Simulation summary

Within DFT (PBEsol), an Ag substitutional on Pd (site 3 of 3) in Pd$_{5}$In$_{6}$ (#12) (1 in 15) is found to have a near-Fermi-level density of states (DOS, window half-width ≈ 0.4 eV) of 0.333 states/eV per atom.

Within r2SCAN meta-GGA, a neutral native Y interstitial in SrY$_{2}$Al$_{9}$ (#166) (48-atom cell) is found to have a near-Fermi-level density of states (DOS, window half-width ≈ 0.4 eV) of 0.440 states/eV per atom.

A neutral Cu vacancy (site 4 of 5) in Cu$_{14}$ZnIn (#123) (32-atom cell) was studied in r2SCAN-L, where its near-Fermi-level density of states (DOS, window half-width ≈ 0.4 eV) equals 0.301 states/eV per atom.

Na3CaTa4N8 (R-3m) was studied in DFT (PBEsol), where its near-Fermi-level density of states (DOS, window half-width ≈ 0.4 eV) equals 0.186 states/eV per atom and its alloy formation enthalpy from the R$\bar{3}$m parent compounds CaTaN$_{2}$ and NaTaN$_{2}$ equals -4.327 meV per atom.

A neutral Ir-on-Co antisite in IrCo (#141) (36-atom cell) was studied in r2SCAN meta-GGA, where its near-Fermi-level density of states (DOS, window half-width ≈ 0.4 eV) equals 1.076 states/eV per atom, its DOS spin polarization near E$_{F}$ equals -22.35 %, its cell spin magnetic moment equals 32.23 μB and its highest spin magnetic moment among all atomic sites equals 1.898 μB.

Within PBEsol+SOC, FeRh2Al3 (P4/mmm) is found to have a near-Fermi-level density of states (DOS, window half-width ≈ 0.4 eV) of 0.554 states/eV per atom.

Within BEEF-vdW, a Hf substitutional on Sr (next to 3 Au and 4 Cu) in Sr$_{2}$AuCu (#11) (1 in 16) is found to have a near-Fermi-level density of states (DOS, window half-width ≈ 0.4 eV) of 0.586 states/eV per atom.

A neutral N interstitial in Ba6RhPd2Au (R3) (30-atom cell) was studied in r2SCAN+SOC, where its near-Fermi-level density of states (DOS, window half-width ≈ 0.4 eV) equals 0.554 states/eV per atom.

Within HSE12s, La$_{2}$RuNi$_{3}$Si$_{4}$ (#115) is found to have a near-Fermi-level density of states (DOS, window half-width ≈ 0.4 eV) of 0.338 states/eV per atom.

A neutral interstitial H atom in NbCuAl (#107) (27-atom cell) was studied in DFT-LDA, where its near-Fermi-level density of states (DOS, window half-width ≈ 0.4 eV) equals 0.395 states/eV per atom.

Within WC, WAl4 (Cm) is found to have a near-Fermi-level density of states (DOS, window half-width ≈ 0.4 eV) of 0.332 states/eV per atom.

A neutral As vacancy (next to 3 Mg and 6 Ru) in MgRuAs (P-62m) (54-atom cell) was studied in DFT (PBEsol), where its near-Fermi-level density of states (DOS, window half-width ≈ 0.4 eV) equals 0.516 states/eV per atom.

Within DFT-LDA, a neutral Ni vacancy in HfPtNi$_{4}$ (#216) (24-atom cell) is found to have a near-Fermi-level density of states (DOS, window half-width ≈ 0.4 eV) of 1.204 states/eV per atom.

Within r2SCAN meta-GGA, a neutral native Zr interstitial in Hf$_{3}$ZrIn$_{3}$ (#176) (28-atom cell) is found to have a near-Fermi-level density of states (DOS, window half-width ≈ 0.4 eV) of 0.671 states/eV per atom.

Ba$_{2}$TiNbO$_{6}$ (#123) was studied in LAK, where its near-Fermi-level density of states (DOS, window half-width ≈ 0.4 eV) equals 0.214 states/eV per atom.

Within LDA (VWN), NbRu$_{2}$Zn (#71) is found to have a near-Fermi-level density of states (DOS, window half-width ≈ 0.4 eV) of 0.818 states/eV per atom.